Crystal, Symmetry, Case, Theory, Distance between the W-C neighbours that the load stretches most (at 14% shear strain) [Å], Distance between the W-C neighbours that the load stretches most (at 15.1% shear strain) [Å], Distance between the W-C neighbours that the load stretches most (at 17.5% shear strain) [Å]
WC, P-6m2, "WC-type crystal, [0001] shear loading on (10-10), cell otherwise free to relax", r2SCAN meta-GGA, 2.448, 2.482, 2.560